Na2Cu2CrS4 in Cm by r2SCAN meta-GGA → site moments (Cr) 2.62 μB
orthorhombic Mn<sub>2</sub>Rh<sub>3</sub>Si in #65 by r2SCAN meta-GGA → magnetisation 1.34 T, spin polarisation at Fermi level 31 %
orthorhombic Ba<sub>2</sub>PdCuAl<sub>4</sub> in #38 by r2SCAN meta-GGA → nearest neighbours (Cu–Al) 2.49 Å, nearest neighbours (Pd–Al) 2.56 Å, nearest neighbours (Ba–Pd) 3.31 Å, nearest neighbours (Ba–Cu) 3.35 Å
tetragonal TiCrNi<sub>14</sub> in #123 by r2SCAN meta-GGA → formation energy -0.08 eV per atom
Sr2GaGe3 in Cm by r2SCAN meta-GGA → colour CIELAB (L*) 70, colour CIELAB (a*) 0.00, colour CIELAB (b*) -4, colour CIELAB (C*) 4
Sc2Nb2C3 in C2/m by r2SCAN meta-GGA → absorption of a small sphere in water (400 to 700 nm) 15 μm²/μm³, absorption of a small sphere in water (700 to 1350 nm) 7.1 μm²/μm³
cubic MgPd<sub>2</sub>Cu in #225 by r2SCAN meta-GGA → permittivity at 633 nm (ε1) -9.7, permittivity at 633 nm (ε2) 15
triclinic TcHICl<sub>6</sub> in #1 by r²SCAN+rVV10 → electrons per atom (filled shells, Cl 3p) 5.3, band centre from the valence band top (filled shells, Cl 3p) -2.77 eV
hexagonal CaMn<sub>6</sub>P<sub>4</sub> in #187 by r2SCAN meta-GGA → shear modulus 64.6 GPa, Young's modulus 145 GPa, Poisson ratio 0.12, density 5.09 g/cm³, hydrostatic bulk modulus 64.5 GPa, universal anisotropy index 0.08
monoclinic BiPdO<sub>3</sub> in #11 by r2SCAN meta-GGA → formation energy -0.90 eV per atom
monoclinic TlAc<sub>2</sub>PuO<sub>8</sub> in #10 by r2SCAN meta-GGA → mean electron effective mass 26.00 electron masses
orthorhombic Ca<sub>3</sub>Pt<sub>2</sub>Ga<sub>9</sub> in #71 by r2SCAN meta-GGA → colour CIELAB (L*) 81, colour CIELAB (a*) 0.00, colour CIELAB (b*) 3, colour CIELAB (C*) 3
tetragonal La<sub>2</sub>Rh<sub>4</sub>CuSn<sub>3</sub> in #115 by r2SCAN meta-GGA → reflectance (450 nm) 52 %, reflectance (550 nm) 51 %, reflectance (633 nm) 56 %, reflectance (650 nm) 55 %
rhombohedral Na<sub>4</sub>LiNp<sub>3</sub>N<sub>8</sub> in #166 by r2SCAN meta-GGA → electrons per atom (filled shells, Np 6d) 2.0, band centre from the valence band top (filled shells, Np 6d) -3.15 eV, electrons per atom (filled shells, Np 5f) 3.8, band centre from the valence band top (filled shells, Np 5f) -1.50 eV, electrons per atom (filled shells, N 2p) 3.8, band centre from the valence band top (filled shells, N 2p) -2.27 eV
KLaSiSe4 in P21 by r²SCAN+rVV10 → nearest neighbours (Si–Se) 2.24 Å, nearest neighbours (La–Se) 3.02 Å, nearest neighbours (K–Se) 3.35 Å
monoclinic ordered La<sub>2</sub>PTe<sub>0.5</sub>Se<sub>0.5</sub> in #10 by r²SCAN+rVV10 → states at the Fermi level 0.41 per eV per atom
Na3PbF6 in R3 by r2SCAN meta-GGA → electron density of states mass 2.6 m_e, effective density of conduction states at 300 K 1.1e+20 per cm³, hole mass 6.8 m_e, hole density of states mass 7.2 m_e, effective density of valence states at 300 K 4.8e+20 per cm³, distance to the next valence band of its spin 2.65 eV
rhombohedral Y<sub>2</sub>CoRu<sub>3</sub> in #166 by r2SCAN meta-GGA → formation energy -0.26 eV per atom
MgPt2O6 in P-31m by r2SCAN meta-GGA → mean Bader basin volume (Mg) 4.9 Å³, mean Bader basin volume (Pt) 11.8 Å³, mean Bader basin volume (O) 11.8 Å³
Yb5Fe4Al17Si6 in P4/mmm by r2SCAN meta-GGA → field gradient Vzz (Fe) -3.31 ×10²¹ V/m², field gradient's asymmetry (Fe) 0.17
orthorhombic VAlB<sub>4</sub> in #71 by r2SCAN meta-GGA (remark: metallic, and in good metals electrons carry most of the heat) → bulk over shear modulus 1.16, longitudinal sound speed 10.7 km/s, transverse sound speed 6.78 km/s, mean sound speed 7.46 km/s, Debye temperature 1104 K, minimum lattice thermal conductivity 3.3 W/(m K)
tetragonal Ti<sub>9</sub>In<sub>2</sub>Ga in #123 by r2SCAN meta-GGA → absorption of a small sphere in water (400 to 700 nm) 16 μm²/μm³, absorption of a small sphere in water (700 to 1350 nm) 3.6 μm²/μm³
LaAg3Ga2 in Cmmm by r2SCAN meta-GGA → plasma frequency 5.22 eV, rms Fermi velocity 7.31 ×10⁵ m/s, resistivity times mean free path 13.9 ×10⁻¹⁶ Ω m², lowest plasma frequency 4.63 eV, highest plasma frequency 5.79 eV, resistivity times mean free path along best axis 11.4 ×10⁻¹⁶ Ω m²
κ-Hf<sub>9</sub>Mo<sub>4</sub>B by r2SCAN meta-GGA → formation energy -0.19 eV per atom